First-principles data

| Crystal | Case | Functional | Remark | Result |
|---|---|---|---|---|
| anatase TiO<sub>2</sub> co-doped with 1 Ca and 2 Ta on Ti sites per 16 formula units | most stable arrangement identified, P1 cell fully relaxed at 0 GPa, ideal anatase axis convention with a ≤ b | r2SCAN+rVV10 | not checked against measurements | length of lattice vector a 3.804 angstrom; unit cell parameter b 3.817 angstrom; lattice constant c 9.757 angstrom; V/f.u. 35.41 Å3; max. cell-angle deviation from 90° 0.2 ° |
| bare Mo(110) | surface Mo atom (bonded to 2 H and 10 Mo, and to Si of the adsorbate; 0.1 Å above the adsorbate-free surface's top heavy atom) beside reacted trisilylamine (split into H7NSi3 (on Mo) and 2 × H (on Mo)), coverage 0.89 per nm² | PBEsol ΔSCF on r2SCAN+rVV10 geometries | its lab check passed, but had no case like this; other products may be lower | Fermi-referenced Mo 3d5/2 XPS binding energy calibrated to a single measured peak 227.75 eV; Mo 3d5/2 CLS relative to the substrate component -0.15 eV |
| Ru(0001), with a full layer of H in fcc hollows | F atom (in CHF3, which has no bond to the surface; bonded to C; one of 3 alike) of reacted CF3 (turned into CHF3 (with H from the slab, with no bond to the surface)), coverage 0.99 per nm² | RPBE ΔSCF on r2SCAN+rVV10 geometries | its lab check passed, but had no case like this; other products may be lower | Fermi-referenced F 1s XPS binding energy calibrated to a single measured peak 687.59 eV |
| bare TiN(100) | ordered monolayer of the phosphonic acid C11H25O3P (R-PO(OH)2 → RPO3H* + ½ H2, R = undecyl) | BEEF-vdW on rev-vdW-DF2 geometries | this kind of calculation missed its lab check | packing density with the lowest energy per molecule among 3.2, 3.74 and 4.48 3.20 molecules/nm² |